Simulation summary

| Crystal | System | Theory | Remark | Bulk modulus (Voigt–Reuss–Hill average) [GPa] | Shear modulus G (VRH) [GPa] |
|---|---|---|---|---|---|
| polar orthorhombic (Pca21) Hf0.25Zr0.75O2 with Ge on 3.12% of the cation sites | stress-free, one quasi-random Zr24Hf7GeO64 cell | LDA | not checked against measurements | 221 | 108 |